Calculated properties

triclinic GaSe2 (#2) / hybrid DFT (HSE06) / calculated E_gap 1.51 eV